Calculated properties

Compound, Space group, Functional, σ_abs/V for a small spherical nanoparticle in water at λ = 400–700 nm [μm²/μm³], σ_abs/V for a small spherical nanoparticle in water at λ = 700–1350 nm [μm²/μm³]
CaIn4, "Imma, no. 74", r²SCAN, 9.8, 1.8